Simulation summary

ωB97M-V//r²SCAN+rVV10 gives the reaction O-MoOCl3* + H2O → O-MoCl3(OH)2* (addition across a double bond; following O-H* + MoOCl4 → O-MoOCl3* + HCl; the grafted Mo is bonded to one O of the surface) on α-cristobalite SiO$_2$(101) with single silanols (one OH per surface Si) at 4.9 per nm² (slab model with a 1.63 nm² lateral cell) (remark: not checked against measurements; a higher saddle may lie on the way) an activation energy with respect to the adsorbed reactant of 2.08 eV, an apparent barrier referenced to separated reactants of 1.19 eV and a reverse barrier of 0.61 eV.

ωB97M-V//r²SCAN+rVV10 predicts that NF$_3$ adsorbed on the bare a-InGaZnO$_4$ surface (a = amorphous) (molecular adsorption, coverage 0.86 nm⁻²) (remark: not checked against measurements; one small patch, and a learned potential made the glass; at best metastable, as a reacted form is lower in r2SCAN+rVV10) has a binding energy to the surface (negative if bound) of -0.44 eV.